* otherwise clean Si(001)-2×1, reaction SnCl3* → SnCl2* + Cl* (decomposition of an adsorbed fragment; the group's Cl moves to a surface Si atom that is three or more bonds from its site, and its Sn atom bonds to a surface Si atom that is three or more bonds from its site) at neighbouring atoms of two dimers in one row (Si-SnCl3 and Si-Cl), 2.36 nm² cell: r2SCAN+rVV10 (remark: the surface rearranged as it relaxed) Cl-Si distance at the transition state (a bond that the reaction forms) 2.10 Å, Sn-Si distance at the transition state (a bond that the reaction forms) 4.05 Å, Sn-Cl distance at the transition state (a bond that the reaction breaks) 4.74 Å